DFT results

Formula & Space group & System & Theory & Cell volume per atom [Å³/atom] \\
\hline
W$_{2}$CrSe$_{4}$Te$_{2}$ & P3m1 & +0.75% biaxial strain in the (0001) plane & rev-vdW-DF2 & 23 \\